Within r²SCAN+rVV10, a TiC(001)/P4mm-PbZr₀.₅Ti₀.₅O₃(001)/TiC(001) capacitor under short-circuit boundary conditions (17 cation planes thick, ending in (Zr,Ti)O2, ordered alloy, rock-salt TiC strained to fit the film, abrupt single-domain model, at the interface that the polarization points away from) (remark: not checked against measurements; the electrode is strained by up to 7.7%) is found to have a distance between the film's outermost cation plane and the first electrode plane of 2.46 Å, an interface-plane rumpling on the electrode side of 0.23 Å, a QTAIM charge per unit area on the closer half of the electrode of 2.01 e/nm², a ⟨q_Bader⟩ of the film's outermost O atoms of -1.27 e and a furthest extent of the film's oxygen beyond its last cation layer towards the electrode of 0.37 Å. Within r²SCAN+rVV10, a short-circuited capacitor of (100)-oriented tetragonal Hf₀.₅Zr₀.₅O₂ (space group P42/nmc) with (110)-oriented platinum electrodes (8 cation planes thick, ordered alloy, clamped to the polar phase's lattice, pseudocubic indices, fourfold axis in the plane along the polar phase's long axis, fcc Pt strained to fit the film, abrupt single-domain model, at the wider of its two interfaces) (remark: not checked against measurements; the electrode is strained by up to 5.7%; an electrode reconstructed; the film reconstructed here) is found to have a distance between the film's outermost cation plane and the first electrode plane of 2.60 Å, an interface-plane rumpling on the electrode side of 0.73 Å, a QTAIM charge per unit area on the closer half of the electrode of -0.54 e/nm², a ⟨q_Bader⟩ of the film's outermost O atoms of -1.14 e and a furthest extent of the film's oxygen beyond its last cation layer towards the electrode of 1.10 Å. Within r²SCAN+rVV10, a shorted capacitor of polar (Pca21) HfO2 (001) between Ti-ended TiN(111) electrodes (8 cation planes thick, rock-salt TiN strained to fit the film, abrupt single-domain model, polarization counted from cubic fluorite, with 1/2 F added for each outermost cation at its top interface, polarized away from the top interface, at the interface that the polarization points toward) (remark: not checked against measurements) is found to have a distance between the film's outermost cation plane and the first electrode plane of 2.60 Å, an interface-plane rumpling on the electrode side of 0.25 Å, a QTAIM charge per unit area on the closer half of the electrode of 4.03 e/nm², a ⟨q_Bader⟩ of the film's outermost O atoms of -1.34 e and a furthest extent of the film's oxygen beyond its last cation layer towards the electrode of 1.38 Å. a shorted capacitor of tetragonal (P4mm) PbTiO3 (001) on SrO-ended SrRuO3(001) and under Pd(001) (17 cation planes thick, ending in TiO2, cubic perovskite SrRuO3 and fcc Pd strained to fit the film, abrupt single-domain model, polarized toward the top interface, at the interface that the polarization points toward) was studied in r²SCAN+rVV10 (remark: not checked against measurements), where its distance between the film's outermost cation plane and the first electrode plane equals 2.05 Å, its interface-plane rumpling on the electrode side equals 0.00 Å, its QTAIM charge per unit area on the closer half of the electrode equals -0.56 e/nm², its ⟨q_Bader⟩ of the film's outermost O atoms equals -1.18 e and its furthest extent of the film's oxygen beyond its last cation layer towards the electrode equals -0.16 Å. a short-circuited TiB₂(0001)/ZrO₂(001)/TiB₂(0001) capacitor with a polar Pca2_1 film and Ti-terminated electrodes (8 cation planes thick, AlB2-type TiB2 strained to fit the film, abrupt single-domain model, polarization counted from cubic fluorite, at the interface that the polarization points away from) was studied in r²SCAN+rVV10 (remark: not checked against measurements; the film became distorted at an interface), where its distance between the film's outermost cation plane and the first electrode plane equals 2.82 Å, its interface-plane rumpling on the electrode side equals 0.11 Å, its QTAIM charge per unit area on the closer half of the electrode equals 5.87 e/nm², its ⟨q_Bader⟩ of the film's outermost O atoms equals -1.41 e and its furthest extent of the film's oxygen beyond its last cation layer towards the electrode equals 1.62 Å. Within r²SCAN+rVV10, a shorted metal-ferroelectric-metal structure of Pca2_1 ZrO₂(001) with Cr(110) as top and bottom electrodes (8 cation planes thick, bcc Cr strained to fit the film, abrupt single-domain model, polarization counted from cubic fluorite, at the interface that the polarization points toward) (remark: not checked against measurements) is found to have a distance between the film's outermost cation plane and the first electrode plane of 2.42 Å, an interface-plane rumpling on the electrode side of 0.53 Å, a QTAIM charge per unit area on the closer half of the electrode of 1.31 e/nm², a ⟨q_Bader⟩ of the film's outermost O atoms of -1.32 e and a furthest extent of the film's oxygen beyond its last cation layer towards the electrode of 0.96 Å. a w-Al₀.₆₇Sc₀.₃₃N(0001) capacitor (Mo(110) electrodes, shorted, V = 0) (8 cation planes thick, ordered alloy with zigzag chains of the rarer cation, bcc Mo strained to fit the film, abrupt single-domain model, with Hf in place of all the outermost cations at its top interface, polarized toward the top interface, at the interface that the polarization points away from) was studied in r²SCAN+rVV10 (remark: not checked against measurements), where its distance between the film's outermost cation plane and the first electrode plane equals 2.55 Å, its interface-plane rumpling on the electrode side equals 0.28 Å, its QTAIM charge per unit area on the closer half of the electrode equals 3.25 e/nm², its ⟨q_Bader⟩ of the film's outermost N atoms equals -2.01 e and its furthest extent of the film's nitrogen beyond its last cation layer towards the electrode equals 0.86 Å.